alpha-zirconium, under biaxial strain of -1.5% in the (101̄0) plane by PW91+SOC (remark: doubtful) -> mean Fermi velocity 2.872 10⁵ m/s
niobium carbide in P6₃/mmc by AM05 (remark: doubtful) -> mean Fermi velocity 4.336 10⁵ m/s